DFT results

With DFT (r2SCAN), we obtain for SbInO3 (Pna21) a formation energy of -1.53 eV/atom.
With PET-OMAD-S (machine-learned potential), we obtain for MoTiSiGe3 (C2) a highest zone-centre vibration of the computed cell of 345.3 cm⁻¹.
With DFT (PBEsol), we obtain for orthorhombic hafnium tantalum niobium carbide (HfTaNbC₃) (Imm2) (uniaxially strained by -0.5% along [100]) a volume of 11.3 Å³/atom.
With DFT (PBEsol), we obtain for monoclinic titanium molybdenum carbide (Ti₂Mo₂C₃) (C2/m) a volume of 11.1 Å³/atom.
Calculations on hexagonal tungsten nitride (W₂N) (P6₃/mmc) (+1.6% isotropic strain within the (0001) plane) with DFT (PBEsol) yield a density of states within about 0.2 eV of the Fermi level of 0.689 states/eV per atom, an energy relative to the unstrained cell of 13.86 meV/atom and a mean in-plane stress, positive in tension of 11.22 GPa.
Calculations on tetragonal lead magnesium selenide (Pb₃MgSe₄) (P4/mmm) with DFT (PBEsol) yield a formation energy of -0.67 eV/atom.
Calculations on cubic Ag₃SO₄F (P4̄3m) (under 8 GPa pressure) with HISS yield a calculated smallest direct gap of 4.807 eV.
In experiments on unstrained ZnAl2O4 (Fd-3m), the thermal conductivity is 27.3 W/(m K) (ceramic, 97.0% dense, xenon flash). With DFT (PBEsol), we obtain for ZnAl₂O₄ spinel (-1.5% isotropic strain within the (001) plane) a lowest optical phonon at the zone centre (negative if imaginary) of 189.7 cm⁻¹, a mean lattice thermal conductivity at 300 K of 30.89 W/(m K), a lattice thermal conductivity across the c axis at 300 K of 30.86 W/(m K), a lattice thermal conductivity along the c axis at 300 K of 30.94 W/(m K) and a mean lattice thermal conductivity at 300 K with a single isotope of each element of 31.80 W/(m K).
With SCAN+rVV10, we obtain for orthorhombic Nb₃Ta₂Mo intermetallic (Amm2) a volume of 17.2 Å³/atom.
With PET-OMat-S+D3(BJ) (machine-learned potential), we obtain for BeCu2Br2Cl2 (Fmm2) a shear modulus (Hill average) of 12.49 GPa, a Young's modulus (Hill average) of 33.39 GPa, a highest zone-centre vibration of the computed cell of 544.8 cm⁻¹, an energy of mixing from BeCu2Cl4 and BeCu2Br4 in the I-42m structure of 1.118 meV/atom, a Poisson's ratio (Hill average) of 0.337 and a longitudinal speed of sound in a polycrystal of 3.502 km/s.
Calculations on cubic calcium aluminum oxide (Ca₃AlO) (Pm3̄m) (uniaxially strained by +0.5% along [110]) with SOGGA yield a density of states within about 0.2 eV of the Fermi level of 0.699 states/eV per atom.
With SevenNet-l3i5 (machine-learned potential), we obtain for cubic ruthenium gallium germanide (RuGaGe) (F4̄3m) a formation energy of -0.16 eV/atom.